GGA-PBEsol predicts that P_Al at the Σ5 (310)[001] STGB of CsCl-type RuAl (one segregated atom for every 0.84 nm² of boundary) (remark: not checked against measurements) has a minimum segregation energy over all sites, relative to a substitutional site in bulk RuAl (negative if bound) of -0.59 eV.